Calculated properties

formula & space group & theory & remark & result \\
\hline
K$_2$O & P4$_2$/mnm & r2SCAN & - & effective mass of electrons 0.42 m₀ \\
Ti$_3$NbCu$_2$ & P4/mmm & PBEsol & without LO-TO splitting & highest phonon wavenumber at q = 0 (without LO–TO splitting) 260 cm-1 \\
HfPbO4 & Pmmm & PBEsol & - & ΔE$_f$ -2.25 eV atom⁻¹ \\
Mg$_2$CdZnSe$_4$ & P-42m & SevenNet-0 (machine-learned potential) & - & G$_{VRH}$ 16.82 GPa; Hill-averaged Young's modulus 45.14 GPa; single-crystal elastic constant C11 60.36 GPa; single-crystal elastic constant C12 40.79 GPa; single-crystal elastic constant C13 41.20 GPa; single-crystal elastic constant C33 60.82 GPa \\